Calculations on GaZrH3 [Cmcm] with DFT (PBEsol) (remark: doubtful: the cell's symmetry or starting geometry may have kept it from a lower structure) yield a density of states within about 0.2 eV of the Fermi level of 0.227 states/eV per atom.
With DFT (r2SCAN), we obtain for Sn4PbGeTe6 [C2/m] (remark: doubtful) a hole mass (harmonic mean over directions) of 0.042 m_e.
With DFT (PBE), we obtain for Nb2GeSe [Imm2] a lattice constant a of 3.430 Å, a lattice constant b of 3.554 Å, a lattice constant c of 11.68 Å, a density of 7.871 g/cm³, a mean distance to the nearest neighbour of 2.632 Å and a mean distance from Nb to its 6 nearest neighbours of 2.642 Å.
Calculations on NiCoGeSi [Pmc21] with DFT (PBE) yield a density of states within about 0.2 eV of the Fermi level of 0.348 states/eV per atom.